wurtzite GaN [P6₃mc], Al-N pair (Al_Ga–Nᵢ), charge 0, spin 1/2, about C1 symmetry, nucleus: Ga with 4 N at 1.89 to 1.94 Å, 2.78 Å from the atom with the most spin; DD-PBE0 on HSE06 geometries; CQ(⁶⁹Ga) 14.7 MHz; net spin within the atom's Voronoi cell 0.019 electrons
β-Ga₂O₃, Na substituting for Ga (NaGa), charge -1, spin 1/2, on the Ga site with 6 O at a mean 2.00 Å, about C1 symmetry, nucleus: Ga with 4 O at 1.81 to 1.90 Å, 1.9 Å from the atom with the most spin; PBEsol on HSE06 geometries; CQ(⁶⁹Ga) 18.5 MHz; net spin within the atom's Voronoi cell -0.003 electrons